t-phase ZrO₂ (space group P42/nmc), 0% biaxial strain relative to the polar phase's (001) plane, lowest-energy orientation for this phase
functional: r2SCAN+rVV10
mean net Bader charge of Zr: 2.69 e
mean net Bader charge of O: -1.35 e